InGaZnO₄ in P2/m, interstitial fluorine atom, row-ordered Ga/Zn, charge state -1, Cs symmetry by r2SCAN → F–Ga bond length at the defect 1.965 angstrom, total spin magnetic moment 0 Bohr magnetons
α-cristobalite SiO₂(101) with 4.9 Q³ silanols/nm², F atom (bonded to Ga) of intact adsorbed GaF3, coverage = 0.61/nm2 by r2SCAN+rVV10 → F–Ga bond length 1.73 angstrom, z coordinate relative to the highest non-hydrogen atom of the slab without adsorbate 2.8 angstrom